Q: What does r²SCAN give for Mn2VTi3 in P4/mmm?
A: The mean atomic volume is 15.1 A^3/atom.

Task: estimate the r²SCAN result for In2AuNa in Cmcm.
Answer: Au quadrupolar coupling magnitude 206 MHz and position of the highest-frequency peak in the gold NQR spectrum 103 MHz

Task: estimate the r²SCAN + SOC result for holes in Sr3P14 in P21/c.
Answer: maximum S²σ/τ at 600 K 21 ×10¹⁰ W/(m K² s)

Q: What does r²SCAN give for InAu4Mg3 in P4/mmm?
A: The zz component of the Au electric-field-gradient tensor in its principal axis system is 1.34 ×10²¹ V/m², the asymmetry parameter η of the Au EFG tensor is 0.27, the Au quadrupolar coupling magnitude is 17.7 MHz and the position of the highest-frequency peak in the gold NQR spectrum is 8.97 MHz.

Task: estimate the r²SCAN + SOC result for GaV4GeN2 in P-6m2.
Answer: magneto-crystalline anisotropy energy density K_MCA -0.023 MJ/m³ and MAE -0.0033 meV per magnetic atom

Q: What does r²SCAN + SOC give for ZnRh2CoSc4 in R-3m?
A: The mL(Co) with the spin axis along [0.50 1 0.20] is 0.048 Bohr magnetons and the mL(Rh) with the spin axis along [0.50 1 0.20] is 0.004 Bohr magnetons.

Task: estimate the r²SCAN with HSE06 band edges result for Al on Ge's site in BaGeOF4 in Pbcm (in the growth that favours it most) (remark: further charges may be stable).
Answer: formation energy (EF = Eg/2) 0.57 eV

Task: estimate the r²SCAN result for PtZr6Ge2 in P-62m.
Answer: zz component of the Pt electric-field-gradient tensor in its principal axis system 40.5 ×10²¹ V/m² and asymmetry parameter η of the Pt EFG tensor 0.00

Q: What does r²SCAN give for Al2BaGeS6 in P1?
A: The vibrational free energy at 298 K is 0.0 meV per atom.

Q: What does r²SCAN give for GaPtV6 in Amm2?
A: The zz component of the Pt electric-field-gradient tensor in its principal axis system is 0.43 ×10²¹ V/m² and the asymmetry parameter η of the Pt EFG tensor is 0.70.

Task: estimate the r²SCAN result for K2OsO6H4 in I4/mmm.
Answer: zz component of the Os electric-field-gradient tensor in its principal axis system -25.4 ×10²¹ V/m² and asymmetry parameter η of the Os EFG tensor 0.00

Task: estimate the r²SCAN + SOC result for Cu2Pt6Fe in P42/mnm.
Answer: local orbital moment on Fe for spin quantisation along the c axis 0.080 Bohr magnetons and orbital moment μL of Fe with magnetisation parallel to [110] 0.066 Bohr magnetons

Q: What does r²SCAN give for Ga4InIrLa in P4/mmm?
A: The Ir quadrupolar coupling magnitude is 33.0 MHz and the position of the highest-frequency peak in the iridium NQR spectrum is 16.5 MHz.

Task: estimate the r²SCAN + SOC result for p-type conduction in C9H9Br2CuN2 in C2/m (remark: The undoped crystal's own electrons and holes change the coefficient by 10 μV/K or more up to 10¹⁹ per cm³ at 300 K, up to 10²¹ at 600 K and up to 10²¹ at 900 K, and the second set's often at heavier doping and lower temperature too. Those values, of which some even have their sign reversed, hang on the gap, and on giving electrons and holes the same relaxation time. r2SCAN usually makes a gap too narrow. HSE06 gives these bands a gap of 1.20 eV; The holes are so heavy that they may hop rather than move in bands, which the calculation assumes).
Answer: Seebeck coefficient (1e+18 cm⁻³ doping, 300 K) -220 μV/K

Task: estimate the HSE result for Zn3Li4NaF12 in Im-3.
Answer: calculated electronic band gap 0.11 eV

Q: What does r²SCAN give for CuIrMg4 in I422?
A: The width of the energy range where the principal components of Re ε differ in sign is 0.00 eV.